DFT results

r²SCAN+rVV10 gives BaSiTe3 [P-1, No. 2] a me* (DOS) of 1.7 m₀, an effective density of states for electrons at room temperature of 5.7e+19 cm^-3, a ΔE to next CB of 0.31 eV, an effective mass of holes of 0.71 m₀, a DOS effective mass m*_DOS (holes) of 1.8 m₀ and a VB effective density of states at room temperature of 6e+19 cm^-3.

DFT (r2SCAN) gives HfZrGeC [P-6m2, No. 187] a mean Bader basin volume V_Bader of Hf of 13.1 Å^3, a mean Bader basin volume V_Bader of Zr of 13.6 Å^3, a mean Bader basin volume V_Bader of Ge of 23.8 Å^3 and a mean Bader basin volume V_Bader of C of 14.3 Å^3.

DFT (r2SCAN) predicts that Rh4PdPt2 [R-3m] has a CIE 1976 lightness of 92, an a* (CIELAB colour) of 0.00, a b* (CIELAB color) of 3 and a CIE 1976 a,b chroma of 3.

r²SCAN shifted to the HSE06 gap gives Cs2Cu3IrF12 [R-3m, No. 166] a computed E_onset − Eg of 0.08 eV, a photon energy hν at the 10 per micron onset of direct absorption of 2.71 eV, an optical absorption coefficient for vertical transitions at a wavelength of 589 nm of 0.00 per μm and a η_max of an ideal 0.5 μm thick solar cell (direct transitions only) of 11.5 %.

DFT (r2SCAN) gives Ti5NbZn6 [Immm, No. 71] a DOS(EF) of 0.52 per eV per atom.

DFT (r2SCAN) gives Na3AlP2 [Ibam] an electric field gradient Vzz at Al of -0.114 ×10²¹ V/m², an asymmetry parameter of the electric field gradient at Al of 0.07, an unsigned quadrupole coupling constant (QCC) of Al of 0.405 MHz, a position of the highest-frequency peak in the aluminum NQR spectrum of 0.121 MHz, an electric field gradient Vzz at P of -2.90 ×10²¹ V/m² and an asymmetry parameter of the electric field gradient at P of 0.12.

r²SCAN+rVV10 predicts that K2CdPuS4 [P2/m] has a me* (DOS) of 3.7 m₀, an effective density of states for electrons at room temperature of 1.8e+20 cm^-3, an energy of the next same-spin conduction band above the lowest conduction band of 0.02 eV, an energy of the opposite-spin conduction band minimum above the CBM of 1.32 eV, an effective mass of holes of 0.94 m₀ and a DOS effective mass m*_DOS (holes) of 1.6 m₀.

r²SCAN+U gives Sr2CeTi2O7 [I4/mmm] a net magnetic moment μ of 0.00 μB per atom.

DFT (r2SCAN) gives NaBCl4 [I-42m, No. 121] an electron effective mass in the ab plane of 0.63 m₀ and a me* along c of 0.57 m₀.

r²SCAN+rVV10 predicts that chalcopyrite-ordered In0.5Ga0.5As has an In 5s PDOS per atom integrated over occupied states of 1.0, a VBM-referenced center of mass of the occupied In 5s partial DOS of -5.86 eV, an In 5p PDOS per atom integrated over occupied states of 1.7, a Ga 4s PDOS per atom integrated over occupied states of 1.1, a VBM-referenced center of mass of the occupied Ga 4s partial DOS of -7.04 eV and a Ga 4p PDOS per atom integrated over occupied states of 1.8.

DFT (r2SCAN) predicts that LaCu5Ga7 [Imm2, No. 44] has an abs. cross section per particle volume (small sphere in water, 400–700 nm) of 11 μm²/μm³ and an abs. cross section per particle volume (small sphere in water, 700–1350 nm) of 3.4 μm²/μm³.

DFT (r2SCAN) gives Y4Cu2S [C2/m, No. 12] a cell volume per atom of 23.7 Å^3/atom.

DFT (r2SCAN) predicts that MgPd2Sn [P4/mmm, No. 123] has a CIE 1976 lightness of 80, an a* (CIELAB colour) of 4, a b* (CIELAB color) of 20 and a CIE 1976 a,b chroma of 20.

r²SCAN+rVV10 predicts that C5H4O2N2 [P2_1, No. 4] has a ratio of bulk to shear moduli (K/G) of 1.93, a longitudinal wave velocity of 4.10 km s⁻¹, a sound velocity vT (shear mode) of 2.27 km s⁻¹, a mean sound speed of 2.53 km s⁻¹, a Debye temperature θD of 358 K and a minimum phonon thermal conductivity of 1.1 W/(m·K).

r²SCAN+U+rVV10 gives Na2MnBr2Cl2 [Cmmm, No. 65] a Mn 3d PDOS per atom integrated over occupied states of 5.2, a VBM-referenced center of mass of the occupied Mn 3d partial DOS of -3.14 eV, a Br 4p PDOS per atom integrated over occupied states of 5.6, a VBM-referenced center of mass of the occupied Br 4p partial DOS of -1.98 eV, a Cl 3p PDOS per atom integrated over occupied states of 5.7 and a VBM-referenced center of mass of the occupied Cl 3p partial DOS of -2.54 eV.

DFT (r2SCAN) predicts that PtAs2 [Pnnm, No. 58] has an average net Bader charge per Pt atom of -0.34 e and an average net Bader charge per As atom of 0.17 e.

r²SCAN+rVV10 gives La2SbSe5 [Pbam, No. 55] an interband ε2 averaged over 800–2500 nm of 4.5.

DFT (r2SCAN) predicts that TiV3In2C2 [P3m1, No. 156] has a net magnetic moment μ of 0.00 μB per atom.

DFT (r2SCAN) gives Ta4Cr2C3As3 [C2/c] a cell volume per atom of 13.6 Å^3/atom.

DFT (r2SCAN) predicts that HfPSe [Immm] has a mean Bader basin volume V_Bader of Hf of 12.7 Å^3, a mean Bader basin volume V_Bader of P of 20.8 Å^3 and a mean Bader basin volume V_Bader of Se of 23.1 Å^3.

DFT (r2SCAN) predicts that ZrPtAu [Cmcm, No. 63] has an ε2^inter(3 eV) of 15 and an ε2^inter(5 eV) of 16.

DFT (r2SCAN) gives ruthenium-99 Mössbauer spectra of Sr2RuCuN [P4/mmm, No. 123] a Ru Mössbauer shift δ (w.r.t. Ru metal) of 0.06 mm/s, a Mössbauer quadrupole coupling of ruthenium of -1.70 mm/s, an electric field gradient Vzz at Ru of -22.0 ×10²¹ V/m² and an asymmetry parameter of the electric field gradient at Ru of 0.00.

DFT (r2SCAN) predicts that ZrV4Mo [F-43m] has an inverse volume compressibility of 183 GPa.

r²SCAN+rVV10 predicts that Rb3LaSm2Te6 [C2/m] has a hole effective mass along the b axis of 0.45 m₀, an a-axis hole effective mass of 0.45 m₀ and an effective mass of holes along c* of 2.5 m₀.